{"formula": "gaseous WO2F2", "case": "name: difluorodioxotungsten", "xc": "ωB97M-V without VV10//ωB97X-D3(BJ)", "remark": "not checked against measurements", "mean static electronic polarizability [Å³]": 6.17}
{"formula": "gaseous TiCl2(NEt2)", "case": "name: dichloro(diethylamido)titanium", "xc": "ωB97M-V without VV10//ωB97X-D3(BJ)", "remark": "not checked against measurements", "mean static electronic polarizability [Å³]": 18.5}